First-principles data

Task: estimate the DFT-r2SCAN result for In at the Σ9 (111)/(-1-15)[1-10] asymmetric tilt grain boundary in fcc Cu (one solute atom per 1.00 nm²) (remark: not checked against measurements).
Answer: E(solute at its most stable site on either fracture surface) − E(solute on a substitutional site in bulk Cu) -1.29 eV